Simulation summary

crystal & symmetry & system & method & remark & result \\
\hline
orthorhombic ZrAlB₄ & Pmmm & - & DFT (LDA) & - & density of states within about 0.2 eV of the Fermi energy 0.153 states/eV per atom \\
orthorhombic gallium orthovanadate & Pmc2₁ & -1% (001) biaxial strain & DFT-PBE & - & atomic volume 11.4 Å3/atom \\
tetragonal PtNiSi₂ & P4mm & - & r²SCAN+rVV10 & - & theoretical band gap 0.00 eV \\
BSb & F-43m & - & DFT-r2SCAN & - & compression modulus 105 GPa \\
rhombohedral GaAlP₂ & R3m & -2.4% (0001) biaxial strain & CHGNet 0.3.0 (machine-learned potential) & - & ΔE vs. the undeformed cell 6.282 meV/atom; average of the two in-plane principal stresses (tension taken as positive) -2.105 GPa \\
InGaSb2 & P3m1 & - & DFT-PBE & - & atomic volume 33.7 Å3/atom \\
RhPtAl2 & P4/mmm & - & DFT (LDA) & - & density of states within about 0.2 eV of the Fermi energy 0.412 states/eV per atom; Fermi-surface average of vF 6.035 10⁵ m/s \\
cubic mercury monoxide & F-43m & - & DFT-PBE & without LO-TO splitting & highest Γ-point phonon frequency 180 cm⁻¹ \\